CrBF5 [C2/c, no. 15] was studied in r2SCAN+U, where its energy of formation equals -2.91 eV/atom.
CdPo [F-43m, no. 216] was studied in Boltzmann equation in r2SCAN+rVV10 (remark: without scattering by electrons), where its ratio of the best direction's lattice thermal conductivity to the worst's at 300 K by the Boltzmann equation in r2SCAN equals 1.00, its lattice thermal conductivity in its worst direction at 300 K by the Boltzmann equation in r2SCAN equals 2.46 W/(m K) and its mean lattice thermal conductivity at 300 K by the Boltzmann equation in r2SCAN equals 2.46 W/(m K).